{"formula": "NdNiO3", "sg": "Pnma", "xc": "r2SCAN+U", "formation energy [eV/atom]": -2.4}
{"formula": "KNNb₄O₄", "sg": "P4/mmm, No. 123", "xc": "r²SCAN", "formation energy [eV/atom]": -2.0}
{"formula": "O₅SnSr₃", "sg": "Imma, No. 74", "xc": "r²SCAN", "net magnetization [μB/atom]": 0.0}
{"formula": "MgCd3Te4", "sg": "I-42m", "case": "interstitial H", "xc": "the study of a defect (r2SCAN+rVV10, against HSE06's band edges)", "ΔE_f of the defect at midgap under optimal growth conditions for its formation [eV]": 2.11}